First-principles data

At the DFT (PBEsol) level, the band of the Hf-O stretch of OH bonded to Hf (the 3rd highest in wavenumber of 3 such; 2 modes per cell) at the reacting site before the step Hf-O-H* + SiCl4 → Hf-O-SiCl3* + HCl (earlier: HfCl4 binds at O-H and loses Cl as HCl, then H2O replaces the grafted group's Cl with OH, releasing HCl (three times)) on Q³ α-cristobalite SiO2(101) surface (4.9 SiOH nm⁻²) (simulation cell of 1.6 nm²) (remark: such values missed their lab check in r2SCAN+rVV10) shows an intensity-weighted ⟨ν̃_harm⟩ of 532 cm^-1.

At the HSE06 at r2SCAN's lattice level, substitutional Be in silicon (Si) (charge -2, Td symmetry, local vibrational mode: the only one, 3-fold degenerate) shows a vibrational wavenumber in the harmonic approximation using a cell with 64 sites and a single k point of 611 cm^-1.

At the DFT (r2SCAN) level, C on N's site next to C on Si's site in beta-Si3N4 (P63/m) (charge +1, C1 symmetry, local vibrational mode: the highest of 4, in a phonon gap) (remark: its lab check passed, but had no case like this; the structure may be metastable in r2SCAN) shows a harmonic frequency of 823 cm^-1, a vibrational wavenumber in the harmonic approximation using a cell with 84 sites and a single k point of 810 cm^-1, a wavenumber ν̃ in the harmonic approximation with both defect C atoms labelled with C-13 instead of C-12 of 818 cm^-1 and a harmonic frequency with ¹⁵N substituted for a nearby ¹⁴N atom of 815 cm^-1.

According to DFT (r2SCAN), the Si-N pair (Si_Hf–N_i) in monoclinic hafnium oxide (charge +1, C1 symmetry, local vibrational mode: the 4th highest of 4, mainly a stretch of O-Si) (remark: its lab check passed, but had no case like this) has a harmonic frequency of 874 cm^-1, a wavenumber ν̃ in the harmonic approximation (Si-30 replacing Si-28 on the defect's Si site) of 866 cm^-1 and a harmonic vibrational frequency with ¹⁸O substituted for ¹⁶O at an O site 1.65 Å from the defect Si atom of 850 cm^-1.